DFT results

C, freestanding sheet, ε_xx = +3%, other strain components zero, x ∥ shortest lattice vector by PBE (remark: without LO-TO splitting) => highest-frequency Γ mode without LO–TO splitting 1502 cm-1
cobalt iridium silicide Co4IrSi10 (space group C2/m) by MACE-MPA-0 (machine-learned potential) (remark: without LO-TO splitting) => highest-frequency Γ mode without LO–TO splitting 376 cm-1
gallium selenide GaSe, freestanding sheet, +1.5% in-plane uniaxial strain perpendicular to the shortest lattice vector by MACE-MPA-0 (machine-learned potential) (remark: without LO-TO splitting) => highest-frequency Γ mode without LO–TO splitting 279 cm-1
B4NP2As (space group Amm2) by PBEsol (remark: without LO-TO splitting) => highest-frequency Γ mode without LO–TO splitting 909 cm-1